| compound | case | method | remark | result |
|---|---|---|---|---|
| hydroxyl-terminated wurtzite ZnO(0001) with bridging OH at a surface density of 5.6 nm⁻² | surface Zn atom (bonded to 3 O, and to O of the adsorbate; 1.3 Å below the adsorbate-free surface's top heavy atom) beside intact adsorbed CO, adsorption density 0.92 nm⁻² | HSE06 ΔSCF on r²SCAN+rVV10 geometries | the slab has an unscreened polarization field; the slab's own field lowers the top's lines by roughly 0.2 eV against the substrate's; a bond of the surface opens | Zn 2p3/2 chemical shift referenced to the substrate's own Zn 2p3/2 line 0.39 eV |
| indium zinc oxide (amorphous, 2 In per 1 Zn) | Zn atom (bonded to 4 O; 2.37 Å from the defect) at interstitial H (charge -1; as a hydroxyl; nearest metals Zn at 2.4 Å, Zn at 2.5 Å, In at 2.7 Å, In at 2.8 Å and In at 3.0 Å) | LAK on r²SCAN geometries | such values missed their lab check; a learned potential made the glass; metals trap two of the electrons, and in HSE06 such forms are almost never as stable as charge +1; includes a lasting rearrangement of the glass | ⁶⁷Zn C_Q 21.5 MHz |